Crystal	Symmetry	Theory	Product of resistivity and electron mean free path along the least favourable axis [×10⁻¹⁶ Ω m²]
Ag4Au3Zn	C2/m	DFT-r2SCAN	11.8